r2SCAN on HSE06 geometries gives a Co interstitial defect in diamond-cubic germanium (at the measured lattice, charge +1, spin 1, about Td symmetry, nucleus: Ge with 4 Ge at 2.45 to 2.49 Å and 1 Co at 2.85 Å, 2.85 Å from the atom with the most spin, mean of 6 alike) a ∫(ρ↑ − ρ↓) dV over the atom's Voronoi cell of -0.009 electrons.

a mean-field microkinetic model on r2SCAN+rVV10//rev-vdW-DF2 (worse than guessing on published processes) predicts that thermal ALD of Ni onto the Ni(111) surface, Ni(CH2CHCH2)Cp pulse then O₂ pulse (doses: 10 Pa for 2 s then 100 Pa for 10 s, with 5 s purges) (remark: this model missed its lab check; the growth of metal is probably false, as such processes give oxides; the model has no sink for the precursor's carbon, so any that stays limits growth; saturation is unsure, as dense layers rebuild the surface) has a minimum temperature of the ALD window, scanned from 50 to 400 °C of 250 °C.

rev-vdW-DF2//r2SCAN+rVV10 gives the reaction GaH(g) → GaH* (adsorption of a growth species) on clean AlN(0001̄)-(2×2) with Al adatoms (1.00 nm² cell) (remark: not checked against measurements; a bond of the slab itself opens) a ΔE_ads (negative when energetically favorable) of -2.07 eV.

HSE predicts that a Pt–Te defect pair (Pt_Si–Te_Si) in diamond cubic elemental silicon (net spin 0 μB at charge +2 and 1 μB at charge +1) has a (+2/+1) level relative to the valence band maximum of 0.25 eV and a (+2/+1) level's depth below the conduction band minimum of 0.89 eV.

DFT-LDA predicts that anatase TiO₂ with 1 O replaced by S in a supercell of 16 formula units (stress-free, space group Pm, the ideal anatase cell's axes a ≤ b) (remark: not checked against measurements; functionals give different space groups; the cell is polar, so this may be a frozen ferroelectric's response; includes local shifts around the defects) has an ionic polarization calculated from formal charges of 8.0 μC cm⁻².

harmonic transition-state theory on optB88-vdW//rev-vdW-DF2 gives the elementary step CH₃OH* → CH₂OH* + H* on CH₂CHCH₂-covered Rh(211) with 2.8 preadsorbed CH₂CHCH₂ per nm² (1.07 nm² cell) (remark: the same calculation in rev-vdW-DF2 missed its lab check on clean surfaces' barriers) a log10 of the forward rate constant in s⁻¹ at 200 °C of 4.9, a log10 of the forward rate constant in s⁻¹ at 300 °C of 6.2, a log10 of the forward rate constant in s⁻¹ at 400 °C of 7.2 and a log10(k_rev/s⁻¹) at 300 °C, per site at unit coverages of 6.6.

RPBE on r2SCAN geometries gives Zr at the Ti position in Ti₂N (dititanium nitride) (P4₂/mnm) (rich limits set by the pure elements or spontaneous vacancies, ignoring other compounds) (remark: not checked against measurements) a solution energy of Zr under Ti-rich conditions, relative to bulk Zr of 0.50 eV and a solution energy of Zr under N-rich conditions, relative to bulk Zr of -1.27 eV.

r2SCAN+rVV10 on rescaled r2SCAN geometries predicts that S trapped at a vacancy of O in RuO2 (P42/mnm) (S next to 3 Ru and 1 O, including the vacancy's formation, S taken from H2S with release of H2, removed O referred to the pure element) (remark: not checked against measurements; run without spin, though r2SCAN would give the crystal moments) has a solution energy without ZPE correction of 3.12 eV and a dissolution energy with r2SCAN zero-point correction of 3.06 eV.

LDA on r2SCAN+rVV10 geometries predicts that a short-circuited capacitor of tetragonal P4mm PbTiO₃(001) with Ni-terminated NiAl(001) electrodes (16 cation planes thick, ending in TiO2 below and PbO above, CsCl-type NiAl strained to fit the film, abrupt single-domain model, at the bottom electrode) (remark: the same calculation in r2SCAN+rVV10 missed its lab check; a band edge may be pinned at the Fermi level; carriers spilled into the film in r2SCAN+rVV10, so barriers and fields reflect a pinned band edge, not the interface; includes any change in the interface's bonding) has a switching-induced shift of the electron injection barrier (P away from minus toward the electrode) of 1.24 eV.

ωB97X-D3(BJ) gives the gas-phase abstraction Sn(CH3)4 + O → Sn(CH2)(CH3)3 + OH a distance between the C and H atoms of the reacting bond in the first reactant of 1.10 Å, a Mayer bond index for the C-H bond that reacts in the first reactant of 0.95, a net charge on the Sn atom in reactant 1 by Hirshfeld partitioning of 0.52 e and a Hirshfeld charge q(C) at the first reactant's reaction site of -0.26 e.

TASK gives an Al vacancy near the pseudomorphic Al₀.₅Ga₀.₅N/GaN(0001) interface (4.1 Å into the Al0.5Ga0.5N from interface 1, the Ga face, (0001), of GaN against Al0.5Ga0.5N, at a site bonded to 4 N) (remark: one site in one model; the defect moves or rebonds away from this site; not converged with the cell's size; the same calculation in HSE06 missed its lab check) an E(+3/0) − E_V, with E_V of GaN of 0.15 eV.

optB88-vdW on rev-vdW-DF2 geometries gives an ordered monolayer of the carboxylic acid C9H18O2 (R-COOH → RCOO* + ½ H2, R = octyl) on bare Ru(10-10) (3.49 molecules per nm², 2 per cell) (remark: not checked against measurements; noisy by about 0.05 eV) a work function of the unfunctionalized surface of 5.04 eV.

r2SCAN-D4//ωB97X-D3(BJ) gives the gas-phase abstraction Ti(N(CH3)2)3Cp + CH3 → Ti(CH3NCH2)(N(CH3)2)2Cp + CH4 (remark: the same calculation in ωB97M-V missed its lab check on activation energies) an activation enthalpy ΔH‡ at 298 K for the doublet pathway from isolated reactants of 9.3 kJ mol⁻¹.

PBEsol on HSE06 geometries predicts that Zn on La's site in hexagonal La2O3 (P-3m1) (charge +2, spin 3/2, about C3v symmetry, nucleus: Zn with 4 O at 2.00 to 2.06 Å, part of the defect, 3.36 Å from the atom with the most spin) (remark: a lower, rearranged state exists; the ground state is unsure) has a zinc-67 nuclear quadrupole coupling constant (NQCC) of 18.9 MHz and a ∫(ρ↑ − ρ↓) dV over the atom's Voronoi cell of -0.006 electrons.

r²SCAN gives a substitutional nickel impurity at the Σ5 (210)[001] symmetric tilt grain boundary in face-centered cubic copper (one Ni atom per 0.14 nm² of boundary, pulled along its normal at 0 K with the lateral lattice held, 30-site bicrystal 3.6 Å across at its narrowest with boundaries 12 Å apart, strain counted from the clean bicrystal's length, tension positive) (remark: the boundary hardly binds this guest, so it's unlikely to reach this coverage) a normal stress σ at a strain of 16.5% of 19.0 GPa.

optB88-vdW//rev-vdW-DF2 gives the reaction 4 Ni2Al3(s) + [Al(N(CH3)2)3]2(g) → 8 NiAl(s) + 6 AlN(s) + 3 C(s) + 9 CH4(g) (remark: this method missed its lab check, putting depositions too far uphill) an electronic energy of reaction of -17.19 eV, a reaction free energy at 200 °C with each gas at 1 bar of -22.74 eV, a reaction free energy at 300 °C with each gas at 1 bar of -23.72 eV and a reaction free energy at 400 °C with each gas at 1 bar of -24.68 eV.